Simulation summary

Crystal; Symmetry; Case; Theory; Net spin on all the Al atoms [electrons]; Net spin on all the N atoms [electrons]; Net spin on all the Pt atoms [electrons]
wurtzite AlN; P6₃mc; point defect Pt_{Al}, charge state -1, S = 1, approximately Cs symmetry; HSE06 hybrid DFT; 0.10; 0.75; 1.15